DFT results

Task: estimate the r2SCAN result for TiNi on 6H-SiC(000-1).
Answer: interfacial energy γ 1.12 J/m^2

Q: What does r2SCAN give for the TaB<sub>2</sub>/InAlP<sub>2</sub>(001) contact?
A: The interfacial energy γ is 0.98 J/m^2.

Task: estimate the r2SCAN result for the Mg<sub>2</sub>Cu/SiGe(110) contact.
Answer: interfacial energy γ 0.64 J/m^2

Task: estimate the r2SCAN result for the Pt<sub>2</sub>Ga<sub>3</sub>/AlN(000-1) contact.
Answer: interfacial energy γ 1.76 J/m^2

Q: What does r2SCAN give for the Sm/3C-SiC(100) contact?
A: The interfacial energy γ is 0.89 J/m^2.

Task: estimate the r2SCAN result for the LaSi/Si(100) contact, with segregated Se.
Answer: interfacial energy γ 0.24 J/m^2

Task: estimate the r2SCAN result for RhBi on CdS(000-1).
Answer: interfacial energy γ 0.51 J/m^2

Q: What does r2SCAN give for the YAs/ZnO(10-10) contact?
A: The interfacial energy γ is -0.46 J/m^2.

Q: What does r2SCAN give for the Ni<sub>3</sub>Sb/ZnO(0001) contact?
A: The interfacial energy γ is 1.19 J/m^2.

Q: What does r2SCAN give for the NiSb/Ga<sub>2</sub>AsSb(001) contact?
A: The interfacial energy γ is 0.73 J/m^2.

Q: What does r2SCAN give for the Be<sub>5</sub>Au/α-Ga<sub>2</sub>O<sub>3</sub>(0001) contact?
A: The interfacial energy γ is -4.37 J/m^2.

Task: estimate the r2SCAN result for the Pb/3C-SiC(100) contact.
Answer: interfacial energy γ 1.90 J/m^2